DFT results

When the (100) surface of SrTaIr [P4/nmm] (6.8 Å film) is calculated with vdW-DF2, the average DOS within approximately ±0.2 eV of the Fermi level is 1.325 states/eV per atom. When LuScGe2 [Pm] is calculated with SOGGA, the computed VBM–CBM gap is 0.00 eV.